Au<sub>6</sub>Cu (P4/mmm), neutral C<sub>i</sub> center, 28-atom cell, Cu-rich
functional: hybrid DFT (HSE06)
remark: doubtful: it includes the strain energy of another functional's geometry
defect formation enthalpy ΔH<sub>f</sub>: 4.1 eV

Ag12InAl3 (P4/mmm), neutral Ag vacancy (site 2 of 5), 32-atom cell, from the pure elements
functional: TM
remark: doubtful: it includes the strain energy of another functional's geometry
defect formation enthalpy ΔH<sub>f</sub>: 1.3 eV

Mg<sub>2</sub>CdN<sub>2</sub> (I4/mmm)
functional: r2SCAN+rVV10
ΔE<sub>f</sub>: -0.5 eV/atom

Al5AsSb4 (I-4), Bi substituting for Sb, 1 in 16
functional: hybrid DFT (HSE06)
substitutional energy: 0.6 eV

VFe<sub>2</sub>Pt<sub>2</sub>, (001) thin film, about 8 Å thick ({110} on the underlying tetragonal axes), with Ir for the outermost Pt
functional: DFT (PBEsol)
remark: doubtful
workfunction: 4.6 eV

Ga3Al2BAs6 (P3m1), Si substituting for Al (site 1 of 2), 1 in 6
functional: PBEsol+D3
calculated largest energy gap near the Fermi level: 0.279 eV
calculated energy gap between occupied and unoccupied states: 0.000 eV

Au<sub>3</sub>Ag<sub>2</sub>In (Pmmn)
functional: PET-MAD-S 1.6 (machine-learned potential)
ΔE<sub>f</sub>: -0.1 eV/atom

NbIr (Pmma), Mo<sub>Nb</sub> center (site 2 of 2), 1 in 12
functional: DFT (r2SCAN)
substitutional energy: 0.5 eV